DFT results

1. Mo(CO)6/a-SiO2 (2.1 OSiMe3 nm⁻², 2.1 OH nm⁻²), coverage 0.69 per nm², intact: ωB97M-V//r²SCAN+rVV10 (remark: not checked against measurements; one small patch, and a learned potential made the glass; the surface is metastable, as it has a lower form) adsorption energy (negative if bound) -0.75 eV
2. HN(CH3)2 adsorbed on Si-terminated TiSi(210) (axes b < c < a): r²SCAN+rVV10//rev-vdW-DF2 (remark: the same calculation in rev-vdW-DF2 missed its lab check) adsorption energy E_ads (negative = bound) -1.50 eV, E_form (ref. CH4(g), NH3(g), H2(g)) 0.61 eV
3. SiF4 on the AlN(0001) surface with 3/4 ML NH2 and 1/4 ML NH3 on the top Al atoms, coverage 1.00 per nm², intact: HSE06-D3//r²SCAN+rVV10 (remark: not checked against measurements; the slab has an unscreened polarization field) adsorption energy (negative if bound) -0.30 eV
4. CoH(PF3)4 adsorbate on the CoAl(110) slab with mixed Al–Co termination and a pre-existing adlayer of 1.9 PF3 units per nm², 1.6 nm² cell: RPBE//rev-vdW-DF2 (remark: the same calculation in rev-vdW-DF2 missed its lab check on clean surfaces) adsorption energy E_ads (negative = bound) 0.32 eV, change in adsorption energy relative to the clean surface (positive = weaker binding) 0.06 eV
5. PH3 on monoclinic HfO2(001) after fluorination to 7.6 bridging F per square nanometre, coverage 0.95 per nm², intact: rev-vdW-DF2//r²SCAN+rVV10 (remark: not checked against measurements; one of several forms of this termination; the surface is metastable, as it has a lower form) adsorption energy (negative if bound) -0.76 eV
6. HCl adsorbate on Si(110) with a complete Si–H termination layer, coverage 0.80 per nm², intact: rev-vdW-DF2//r²SCAN+rVV10 (remark: not checked against measurements) adsorption energy (negative if bound) -0.14 eV
7. ZrCl4 adsorbed on the Ir(111)(2×2)-O surface with O in fcc hollows at 1/4 ML, coverage 0.98 per nm², intact: r²SCAN+rVV10 (remark: not checked against measurements) adsorption energy (negative if bound) -2.55 eV
8. RuO4 adsorbed on OH-terminated 4H-SiC(0001), with one OH on each top Si atom, coverage 1.02 per nm², intact: RPBE-D3//r²SCAN+rVV10 (remark: not checked against measurements; the gap nearly closes, so it's sensitive to the cell and method; an idealized termination) adsorption energy (negative if bound) -0.34 eV
9. CO2 on beta-Si3N4 (0001) having 6.0 OH/nm² plus 6.0 NH/nm², coverage 0.67 per nm², intact: ωB97M-V//r²SCAN+rVV10 (remark: not checked against measurements; the surface is metastable, as it has a lower form) adsorption energy (negative if bound) -0.31 eV
10. benzaldehyde adsorbed on W(110), with half a layer of O in threefold hollows (2×1), coverage 0.88 per nm², intact: vdW-DF2 (remark: not checked against measurements) adsorption energy (negative if bound) -0.96 eV
11. NF3 adsorbate on a fluorinated m-ZrO2(-111) slab, 18.0 F atoms/nm², coverage 0.75 per nm², intact: RPBE-D3//r²SCAN+rVV10 (remark: not checked against measurements; the surface is metastable, as it has a lower form) adsorption energy (negative if bound) -0.04 eV
12. Si2Cl6 adsorbed on bare Rh(111), coverage 1.01 per nm², intact: r²SCAN+rVV10 (remark: this method missed its lab check; at best metastable, as a reacted form is lower in r2SCAN+rVV10) adsorption energy (negative if bound) -1.08 eV
13. AlH3 adsorbed on Ru(0001): optB88-vdW//rev-vdW-DF2 (remark: the same calculation in rev-vdW-DF2 missed its lab check) adsorption energy E_ads (negative = bound) -3.53 eV, E_form (ref. Al(s), H2(g)) -2.32 eV
14. Hacac* on Pt(111), Hacac: acetylacetone (enol): r²SCAN+rVV10//rev-vdW-DF2 (remark: the same calculation in rev-vdW-DF2 missed its lab check) adsorption energy E_ads (negative = bound) -1.67 eV, E_form (ref. CH4(g), H2O(g), H2(g)) 4.36 eV
15. hydroxylated anatase TiO2(001) (4.7 terminal OH per nm²) with adsorbed H2O, coverage 0.78 per nm², intact: r²SCAN+rVV10 (remark: not checked against measurements; the real surface's reconstruction is left out) adsorption energy (negative if bound) -0.71 eV
16. NF3 adsorbed on a free sheet of graphene, coverage 0.77 per nm², intact: RPBE-D3//r²SCAN+rVV10 (remark: not checked against measurements) adsorption energy (negative if bound) -0.10 eV
17. (3-aminopropyl)triethoxysilane adsorbed on hydroxylated α-Al2O3(0001), with 15.3 bridging OH per nm², coverage 0.73 per nm², intact: ωB97M-V//r²SCAN+rVV10 (remark: not checked against measurements) adsorption energy (negative if bound) -1.48 eV
18. butanal adsorbed on bare monoclinic WO3(001), coverage 0.92 per nm², intact: RPBE-D3//r²SCAN+rVV10 adsorption energy (negative if bound) -0.92 eV
19. SiH2(NHtBu)2 adsorbed on Ge(100)-(2×1), with one Cl on each dimer atom, coverage 0.39 per nm², intact: r²SCAN+rVV10 (remark: not checked against measurements) adsorption energy (negative if bound) -0.49 eV
20. Si2Cl6 on hydroxylated rutile SnO2(110) (4.7 terminal OH, 4.7 bridging OH per nm²), coverage 0.78 per nm², intact: HSE06-D3//r²SCAN+rVV10 (remark: not checked against measurements; depends on the slab's thickness; at best metastable, as a reacted form is lower in r2SCAN+rVV10) adsorption energy (negative if bound) -0.75 eV
21. SiMe3(NMe2) adsorbed on a free monolayer of h-BN, coverage 0.74 per nm², intact: r²SCAN+rVV10 (remark: not checked against measurements) adsorption energy (negative if bound) -0.50 eV
22. atomic Cl adsorbate on the Si-terminated IrSi(011) slab (axis setting b < a < c): rev-vdW-DF2 (remark: this method missed its lab check) adsorption energy E_ads (negative = bound) -3.65 eV, E_f (vs. HCl(g), H2(g)) -1.37 eV
23. MgCp2 adsorbed on a free monolayer of WSe2, coverage 0.66 per nm², intact: r²SCAN+rVV10 (remark: not checked against measurements) adsorption energy (negative if bound) -0.51 eV
24. MoO2Br2 on Zn-precovered Mo(110) (14.3 Zn/nm²), 1.12 nm² cell: RPBE//rev-vdW-DF2 (remark: the same calculation in rev-vdW-DF2 missed its lab check on clean surfaces) adsorption energy E_ads (negative = bound) 0.07 eV